{"compound": "I adsorbed as a single atom on Ru(0001) carrying 1.9 C5H4CH3 fragments/nm²", "system": "cell cross-section 1.59 nm^2", "method": "RPBE//rev-vdW-DF2", "remark": "the same calculation in rev-vdW-DF2 missed its lab check on clean surfaces", "adsorption energy (negative if bound) [eV]": -2.87}